Formula  Symmetry  Case  Functional  Remark  Result
monoclinic ZrO2  P21/c, no. 14  complex formed by Ge at the Zr position and Ge at the Zr position, charge -1, spin 1/2, about C1 symmetry, nucleus: Ge with 3 O at 1.83 to 1.87 Å, part of the defect and with the most spin  PBEsol on HSE06 geometries  this charge is never the stable one; the isotropic part lacks core polarization  isotropic ⁷³Ge hyperfine constant -911 MHz; ⁷³Ge anisotropic hf coupling A_aniso (A∥ = A_iso + 2A_aniso) -12.7 MHz
otherwise clean Si(001)(2×1)  -  reaction SnCl3* → SnCl2* + Cl* (decomposition of an adsorbed fragment; the group's Cl moves to a surface Si atom that is three or more bonds from its site, and its Sn atom bonds to a surface Si atom that is three or more bonds from its site) at neighbouring atoms of two dimers in one row (Si-SnCl3 and Si-Cl), 2.36 nm² cell  transition-state theory on r2SCAN+rVV10  this method missed its lab check on barriers; a state with two lone dangling bonds may have a lower, spin-polarized form; the surface rearranged as it relaxed  base-10 logarithm of the rate constant in s⁻¹ for crossing the activation barrier at 400 °C 8.0; base-10 logarithm of the rate constant in s⁻¹ for crossing the activation barrier at 600 °C 9.0; base-10 logarithm of the rate constant in s⁻¹ for crossing the activation barrier at 800 °C 9.7; base-10 logarithm of the rate constant in s⁻¹ for crossing the activation barrier at 1000 °C 10.1
C_O point defect close to the interface of amorphous Al2O3 on amorphous InGa3Zn2O8  -  1.0 Å into the amorphous InGa3Zn2O8 from interface 1  HISS  one site in one model; the glass itself may hold the carrier; includes a wider rearrangement of the stack; an unsure charge correction; the same calculation in HSE06 missed its lab check  +6/0 CTL referenced to the VBM of amorphous InGa3Zn2O8 3.62 eV
HfO2 with an interfacial layer of SiO2 on Si0.5Ge0.5(001) strained to match silicon  -  Si atom (bonded to 1 F at 1.61 Å, 2 Si at 2.37 to 2.44 Å and 1 Ge at 2.41 Å; bonded to the added F; 0.5 Å into the Si0.5Ge0.5 from the Si0.5Ge0.5/SiO2 interface at the channel's upper face) at a Si dangling bond (backed by two Si and one Ge) with added F (charge 0; 0.2 Å into the amorphous SiO2 from the Si0.5Ge0.5/SiO2 interface at the channel's upper face) in a stack  HSE06 ΔSCF  atoms' shifts narrowly missed their lab check; one small model of the interface; the alloy is an ordered stand-in; the frozen core made Si's shifts 12% too large in test molecules  Si 2p core-level shift relative to the same atom in the defect-free structure 1.01 eV
I-precovered (5.9 atoms/nm²), Si-terminated C54-TiSi2(111) with adsorbed SiH2I2  -  1.36 nm² cell  optB88-vdW//rev-vdW-DF2  the same calculation in rev-vdW-DF2 missed its lab check on clean surfaces; a pose with a barely broken bond is lower; an adsorbed state may be short-lived; it may split as it lands; the layer has a lower arrangement that the search missed; it binds differently on the clean surface  ΔΔE_ads vs. clean surface (positive = weaker binding) -0.08 eV
3C-SiC  F-43m, no. 216  complex formed by P at the Si position and a Si vacancy defect, 3C polytype, charge 0, spin 3/2, about Cs symmetry, nucleus: Si with 4 C at 1.84 to 1.90 Å, 3.72 Å from the atom with the most spin, mean of 2 alike  HSE  -  atomic spin population (Voronoi partitioning) 0.008 electrons; l = 0 projected spin population in the atom's PAW sphere -0.003 electrons; integrated p spin density inside the atomic PAW sphere -0.007 electrons; d-orbital spin population in the atom's PAW sphere 0.010 electrons
AlN(0001), with three F for every four top Al atoms  -  surface F atom (bonded to Al; 0.1 Å below the adsorbate-free surface's top heavy atom; F-Al 1.67 Å) beside intact adsorbed HCl, coverage 1.00 per nm²  r2SCAN on r2SCAN+rVV10 geometries  the slab has an unscreened polarization field; at best metastable, as a reacted form is lower; a bond of the surface opens  ground-state Bader charge of F -0.86 e; atoms-in-molecules (AIM) charge on F with the core vacancy present and its charge counted -0.01 e
Cl/Ge(110)  -  reaction AsH3(g) + Cl* → AsH2* + HCl(g) (exchange with a surface group; the two bonds swap partners) at a surface Ge atom, 1.36 nm² cell  r2SCAN+rVV10  not checked against measurements; includes the strain of a crowded layer  activation barrier from the adsorbed state 2.10 eV; transition-state energy relative to the separated reactants 1.88 eV; activation energy of the reverse reaction starting from the adsorbed products 2.25 eV; overall activation energy, largest rise from any state to a later one, with desorption included 2.10 eV
zinc-blende ZnS  F-43m  Ag on Zn's site next to Al on Zn's site, in its lowest form at each charge  DD-r2SCAN  not checked against measurements  (+/0) CTL above the VBM 0.44 eV; pressure derivative of the (+1/0) level position above the valence-band maximum -7 meV/GPa; rate of change with pressure of E_C − E_T for the (+1/0) level 69 meV/GPa
rutile GeO2  P42/mnm, no. 136  Mn at the Ge position  HSE  -  d_NN(Mn–O) at q = 0 1.88 Å; magnitude of the Mn displacement from its lattice site for defect charge 0 0.00 Å; d_NN(Mn–O) at q = -1 1.92 Å; magnitude of the Mn displacement from its lattice site for defect charge -1 0.00 Å
freestanding (-111)-oriented monoclinic ZrO2 (P21/c) thin film with a thickness of 6 cation layers  -  bare, doped with 2 Lu for Zr and 1 O vacancy per 44 Å² cell, dopants in the middle layers  r2SCAN+rVV10  not checked against measurements  energy of solution of Lu from cubic bixbyite Lu2O3, releasing monoclinic ZrO2 0.737 eV per Lu; absolute change on doping in the vacuum-level difference between the two faces 0.04 eV
elementary step H2O* + * → OH* + H* on Ni2Al3(10-11) with Al termination  -  -  harmonic transition-state theory on optB88-vdW//rev-vdW-DF2  the same calculation in rev-vdW-DF2 missed its lab check on barriers  log10(k_1/s⁻¹), forward step, T = 200 °C 11.5; log10(k_1/s⁻¹), forward step, T = 300 °C 11.6; log10(k_1/s⁻¹), forward step, T = 400 °C 11.7; log10 of the site-normalized backward rate constant in s⁻¹ at unit coverages, 300 °C -3.0; common logarithm of the reaction probability per molecule striking the surface from the gas at 300 °C 0.0
SiClI2/NiSi(010) (Ni/Si-terminated, axis convention b < a < c)  -  -  RPBE//rev-vdW-DF2  the same calculation in rev-vdW-DF2 missed its lab check  energy of formation from HCl(g), SiH4(g), HI(g) and H2(g) -2.33 eV
InGaZnO4  P2/m, no. 10  complex formed by an O self-interstitial and an O self-interstitial, with its cations ordered, net spin 1 μB at charge +1 and 0 μB at charge 0  DD-r2SCAN  one charge is never the lowest (negative U); the pair isn't bound at some charges; one vibration describes it poorly; such values missed their lab check  Huang–Rhys factor on the q = +1 potential energy surface, starting from the q = 0 structure 49; ħω_eff, charge state q = +1, along the +1/0 configuration coordinate 21 meV; Huang–Rhys factor on the q = 0 potential energy surface, starting from the q = +1 structure 52; ħω_eff, charge state q = 0, along the +1/0 configuration coordinate 34 meV; PL band width W(0 K) for electron capture by the +1 state 0.43 eV
a regular Si-Si bond with added Cl near the interface of Si4O5N2 on Si(001)  -  1.0 Å into the Si from interface 1  r²SCAN  one site in one model; not checked against measurements  binding energy referenced to a single Cl atom in vacuum (p-type limit with E_F at the Si VBM, positive for exothermic binding) 2.38 eV
NO(ads) on Rh(100)  -  1.16 nm² cell  optB88-vdW//rev-vdW-DF2  -  mean adsorption energy per adsorbate at 12.0 per nm² (negative values mean binding) -2.44 eV; mean adsorption energy per adsorbate at 13.8 per nm² (negative values mean binding) -2.32 eV